Computed values

Calculations on Bi4Te2Se (space group R-3m) ([1-100] axis strained uniaxially by +0.8%) with PBE+D3(BJ) yield a lattice parameter a of 4.412 Å, a cell parameter along the c axis of 40.74 Å, a calculated density of 8.533 g/cm³, a mean distance to the closest neighbouring atom of 3.067 Å, a shortest Bi–neighbor distance in the first coordination shell of 3.048 Å and a longest center-to-vertex distance in the Bi coordination polyhedron of 3.097 Å.

Calculations on TaPb2ScO6 (space group Amm2) ((001)-plane biaxial strain: -1%) with PBE yield a lattice parameter a of 8.089 Å, a b of 5.789 Å, a cell parameter along the c axis of 5.997 Å, a calculated density of 8.708 g/cm³, a mean distance to the closest neighbouring atom of 2.051 Å and a shortest Pb–neighbor distance in the first coordination shell of 2.430 Å.

With PBEsol, we obtain for In2GeGa2Te5 (space group R3m) ((0001)-plane biaxial strain: -1.5%) a lattice parameter a of 4.177 Å, a cell parameter along the c axis of 52.20 Å, a calculated density of 6.820 g/cm³, a mean distance to the closest neighbouring atom of 2.951 Å, a shortest Te–neighbor distance in the first coordination shell of 2.876 Å and a longest center-to-vertex distance in the Te coordination polyhedron of 3.076 Å.

Calculations on SnTi2Pb3O9 (space group P4mm) ((001)-plane biaxial strain: +0.75%) with PBEsol yield a lattice parameter a of 3.972 Å, a cell parameter along the c axis of 12.24 Å, a calculated density of 8.426 g/cm³, a mean distance to the closest neighbouring atom of 2.058 Å, a shortest Sn–neighbor distance in the first coordination shell of 1.996 Å and a longest center-to-vertex distance in the Sn coordination polyhedron of 2.026 Å.